First-principles data

r²SCAN+rVV10 run on isolated Y atom on unsupported graphene with a divacancy whose rim has 4 C sites occupied by O, where it lands finished: atoms-in-molecules (AIM) charge on Y = 2.10 e, Hirshfeld spin population of Y, N↑ − N↓ = 0.00 Bohr magnetons, net magnetic moment (spin) = 0 Bohr magnetons, shortest Y–O interatomic distance = 2.14 Å, shortest Y–C interatomic distance = 2.39 Å
r²SCAN run on cubic Y2O3 (space group #206), Zn-on-Y substitution, charge -1, on the Y site with 6 O at 2.28 Å, atom: Y with 6 O at 2.23 to 2.34 Å, 3.4 Å from the defect finished: net Bader charge on Y in the ground state = 2.20 e, Y Bader charge variation ΔQ with respect to the perfect lattice = 0.00 e